Computed values

compound & symmetry & functional & remark & result \\
\hline
rhombohedral PbB2GeO6 & R-3 & optB88-vdW & - & calculated energy band gap 3.4 eV \\
Si4GeSn3 & Cmm2 & DFT-r2SCAN & without LO-TO splitting & highest optical phonon frequency at Γ 426 cm^-1 \\